AsNb in I41md, tetragonal, unsupported (112) film with a thickness of 0.68 nm, made, 6 atomic layers, unlike faces with the top one Nb-terminated, with 3.2 N atoms/nm² adsorbed in an ordered layer on the top face, 300 K, current along [1-10] | PBEsol + non-self-consistent spin-orbit coupling on rescaled r2SCAN geometries (remark: not checked against measurements; functionals differ widely on its moments) | ballistic conductance per width (Fermi level shifted by -0.2 eV) 1.21 G₀/nm | ballistic conductance per width (Fermi level shifted by -0.1 eV) 1.29 G₀/nm | ballistic conductance per width (Fermi level shifted by +0.1 eV) 1.68 G₀/nm | ballistic conductance per width (Fermi level shifted by +0.2 eV) 1.89 G₀/nm
PTa in I41md, tetragonal, unsupported (100) film with a thickness of 1.83 nm, made, 11 atomic layers, 300 K, current along [001] | PBEsol on rescaled r2SCAN geometries (remark: not checked against measurements; functionals differ widely on its moments) | ballistic conductance per width (Fermi level shifted by -0.2 eV) 2.16 G₀/nm | ballistic conductance per width (Fermi level shifted by -0.1 eV) 2.00 G₀/nm | ballistic conductance per width (Fermi level shifted by +0.1 eV) 1.88 G₀/nm | ballistic conductance per width (Fermi level shifted by +0.2 eV) 3.26 G₀/nm
Al2Pt in Fm-3m, cubic, unsupported (110) film with a thickness of 0.42 nm, made, 2 atomic layers, 300 K, current along [001] | PBEsol + non-self-consistent spin-orbit coupling on rescaled r2SCAN geometries (remark: not checked against measurements) | ballistic conductance per width 4.47 G₀/nm | ballistic conductance per cross-sectional area 0.830 ×10¹⁵ S/m² | ratio to the bulk's ballistic conductance per area 0.955 | ratio to the bulk's conductivity (at the same constant relaxation time) 0.538
ZrSi2 in Cmcm, free-standing 0.48 nm thick (110) film, 8 atomic layers, both faces Si-terminated and cut 0.37 Å above the next Si layer, 300 K, current along [001] | PBEsol + non-self-consistent spin-orbit coupling on rescaled r2SCAN geometries (remark: not checked against measurements; partly reconstructed from the ideal cut) | ballistic conductance per width (Fermi level shifted by -0.2 eV) 2.70 G₀/nm | ballistic conductance per width (Fermi level shifted by -0.1 eV) 3.02 G₀/nm | ballistic conductance per width (Fermi level shifted by +0.1 eV) 3.43 G₀/nm | ballistic conductance per width (Fermi level shifted by +0.2 eV) 3.16 G₀/nm
AlNb3 in Pm-3n, cubic, unsupported (100) film with a thickness of 1.5 nm, made, 11 atomic layers, both faces Al/Nb-terminated, 300 K, current along the more conductive in-plane <100> axis | RPBE on rescaled r2SCAN geometries (remark: not checked against measurements; functionals differ widely on its moments) | ballistic conductance per width (Fermi level shifted by -0.2 eV) 8.00 G₀/nm | ballistic conductance per width (Fermi level shifted by -0.1 eV) 7.51 G₀/nm | ballistic conductance per width (Fermi level shifted by +0.1 eV) 6.46 G₀/nm | ballistic conductance per width (Fermi level shifted by +0.2 eV) 6.37 G₀/nm
Al3Pd2 in P-3m1, trigonal, unsupported (11-20) film with a thickness of 1.05 nm, made, 5 atomic layers, 300 K, current along [0001] | RPBE on rescaled r2SCAN geometries (remark: not checked against measurements) | ballistic conductance per width (Fermi level shifted by -0.2 eV) 8.13 G₀/nm | ballistic conductance per width (Fermi level shifted by -0.1 eV) 7.20 G₀/nm | ballistic conductance per width (Fermi level shifted by +0.1 eV) 6.22 G₀/nm | ballistic conductance per width (Fermi level shifted by +0.2 eV) 6.12 G₀/nm
Al3Os2 in I4/mmm, tetragonal, unsupported (110) film with a thickness of 0.44 nm, made, 2 atomic layers, 300 K, current along [1-1-1] | RPBE on rescaled r2SCAN geometries (remark: not checked against measurements) | ballistic conductance per width (Fermi level shifted by -0.2 eV) 2.96 G₀/nm | ballistic conductance per width (Fermi level shifted by -0.1 eV) 2.91 G₀/nm | ballistic conductance per width (Fermi level shifted by +0.1 eV) 1.85 G₀/nm | ballistic conductance per width (Fermi level shifted by +0.2 eV) 1.65 G₀/nm
OsSi in Pm-3m, cubic, unsupported (110) film with a thickness of 0.62 nm, made, 3 atomic layers, 300 K, current along [001] | PBEsol on rescaled r2SCAN geometries (remark: not checked against measurements) | ballistic conductance per width (Fermi level shifted by -0.2 eV) 7.40 G₀/nm | ballistic conductance per width (Fermi level shifted by -0.1 eV) 8.52 G₀/nm | ballistic conductance per width (Fermi level shifted by +0.1 eV) 7.61 G₀/nm | ballistic conductance per width (Fermi level shifted by +0.2 eV) 7.80 G₀/nm
Al2Cu in I4/mcm, tetragonal, unsupported (110) film with a thickness of 3.11 nm, made, 29 atomic layers, both faces Al-terminated and cut 1.35 Å above the next Al layer, with 4.9 N atoms/nm² adsorbed in an ordered layer on the top face, 300 K, current along [1-1-1] | PBEsol on rescaled r2SCAN geometries (remark: not checked against measurements) | ballistic conductance per width 24.0 G₀/nm | ballistic conductance per cross-sectional area 0.596 ×10¹⁵ S/m² | ratio to the bulk's ballistic conductance per area 0.606 | ratio to the bulk's conductivity (at the same constant relaxation time) 0.413 | ratio to the clean film's ballistic conductance (along the same crystal direction) 0.728
Al3Zr in I4/mmm, tetragonal, unsupported (110) film with a thickness of 0.42 nm, made, D023 structure, 3 atomic layers, both faces Al-terminated, 300 K, current along [1-1-1] | r²SCAN (remark: not checked against measurements; partly reconstructed from the ideal cut) | ballistic conductance per width (Fermi level shifted by -0.2 eV) 2.45 G₀/nm | ballistic conductance per width (Fermi level shifted by -0.1 eV) 2.21 G₀/nm | ballistic conductance per width (Fermi level shifted by +0.1 eV) 1.67 G₀/nm | ballistic conductance per width (Fermi level shifted by +0.2 eV) 1.76 G₀/nm
NiSi in Pnma, orthorhombic, unsupported (001) film with a thickness of 1.11 nm, made, 16 atomic layers, both faces Si-terminated and cut 0.59 Å above the next Ni layer, with 5.9 Cl atoms/nm² adsorbed in an ordered layer on the top face, 300 K, current along [100] | PBEsol on rescaled r2SCAN geometries (remark: not checked against measurements) | ballistic conductance per width (Fermi level shifted by -0.2 eV) 5.59 G₀/nm | ballistic conductance per width (Fermi level shifted by -0.1 eV) 5.98 G₀/nm | ballistic conductance per width (Fermi level shifted by +0.1 eV) 6.74 G₀/nm | ballistic conductance per width (Fermi level shifted by +0.2 eV) 7.00 G₀/nm
WC in P-6m2, free-standing 3.03 nm thick (10-10) film, 24 atomic layers, unlike faces with the top one C-terminated, 300 K, current along [0001] | PBEsol on rescaled r2SCAN geometries (remark: not checked against measurements; functionals differ widely on its moments) | ballistic conductance per width (Fermi level shifted by -0.2 eV) 16.6 G₀/nm | ballistic conductance per width (Fermi level shifted by -0.1 eV) 16.3 G₀/nm | ballistic conductance per width (Fermi level shifted by +0.1 eV) 16.0 G₀/nm | ballistic conductance per width (Fermi level shifted by +0.2 eV) 14.6 G₀/nm
NbSi2 in P6222, hexagonal, unsupported (0001) film with a thickness of 1.32 nm, made, 6 atomic layers, 300 K, current along [11-20] | r²SCAN (remark: not checked against measurements) | ballistic conductance per width 7.74 G₀/nm | ballistic conductance per cross-sectional area 0.455 ×10¹⁵ S/m² | ratio to the bulk's ballistic conductance per area 1.27 | ratio to the bulk's conductivity (at the same constant relaxation time) 0.928
AlOs in Pm-3m, cubic, unsupported (100) film with a thickness of 0.75 nm, made, 5 atomic layers, both faces Al-terminated, 300 K, current along [011] | PBEsol on rescaled r2SCAN geometries (remark: not checked against measurements) | ballistic conductance per width 5.52 G₀/nm | ballistic conductance per cross-sectional area 0.572 ×10¹⁵ S/m² | ratio to the bulk's ballistic conductance per area 0.417 | ratio to the bulk's conductivity (at the same constant relaxation time) 0.416
MoP in P-6m2, free-standing 1.11 nm thick (0001) film, 7 atomic layers, both faces Mo-terminated, with 5.5 Cl atoms/nm² adsorbed in an ordered layer on the top face, 300 K, current along [11-20] | PBEsol on rescaled r2SCAN geometries (remark: not checked against measurements; the adsorbed atoms are so close that they probably repel and overlap) | ballistic conductance per width 8.26 G₀/nm | ballistic conductance per cross-sectional area 0.579 ×10¹⁵ S/m² | ratio to the bulk's ballistic conductance per area 0.922 | ratio to the bulk's conductivity (at the same constant relaxation time) 0.393 | ratio to the clean film's ballistic conductance (along the same crystal direction) 0.849
Ta2Si in I4/mcm, free-standing 0.73 nm thick (110) film, 7 atomic layers, both faces Ta-terminated and cut 0.75 Å above the next Si layer, 300 K, current along [001] | r²SCAN (remark: not checked against measurements) | ballistic conductance per width (Fermi level shifted by -0.2 eV) 5.25 G₀/nm | ballistic conductance per width (Fermi level shifted by -0.1 eV) 5.23 G₀/nm | ballistic conductance per width (Fermi level shifted by +0.1 eV) 6.28 G₀/nm | ballistic conductance per width (Fermi level shifted by +0.2 eV) 5.80 G₀/nm